Calculations on Ag5HgSbO6 (P-31c, #163) with r²SCAN yield a volume of 14 Å³ per atom.

With r²SCAN, we obtain for Ba2Cu3ScO6 (P4/mmm) a volume of 14 Å³ per atom.

With r²SCAN+U, we obtain for BaMn2O4 (P21/m) a volume of 14 Å³ per atom.

Calculations on BaAgZnF6 (C2, #5) with r²SCAN yield a volume of 17 Å³ per atom.